As measured, undoped KCl (rock salt, Fm-3m) has a band gap of 8.7 eV (mostly low-temperature values). According to PW91, a Rb-on-K substitution in rock-salt muriate of potash (Fm-3m) (1 in every 16 substituted) has a computed largest energy gap near the Fermi level of 5.304 eV and a computed energy of the lowest unoccupied state relative to the highest occupied state of 5.304 eV.
According to WC, Ru2 Si1 Zn1(110) surface (#123) (thickness t = 4.1 Å) has a computed E_gap of 0.00 eV.